Calculated properties

[r2SCAN meta-GGA] Pu3CeLi4S8 in R-3m, rhombohedral: avg. Bader charge (Li) = 0.91 e, avg. Bader charge (Ce) = 1.85 e, avg. Bader charge (Pu) = 1.80 e, avg. Bader charge (S) = -1.36 e
[r²SCAN+rVV10] GaGeTe in R-3m, rhombohedral: valence-band separation E_v1 − E_v2 = 0.67 eV
[r2SCAN meta-GGA] SnZn2Rh4Fe in P4/mmm, tetragonal: reflectance (λ = 450 nm) = 58 %, reflectance (λ = 550 nm) = 54 %, reflectance (λ = 633 nm) = 54 %, reflectance (λ = 650 nm) = 54 %
[r2SCAN meta-GGA] Zn8CuRh2 in Immm, orthorhombic: mean atoms-in-molecules (AIM) basin volume for Rh = 17.8 Å3, mean atoms-in-molecules (AIM) basin volume for Cu = 13.8 Å3, mean atoms-in-molecules (AIM) basin volume for Zn = 12.8 Å3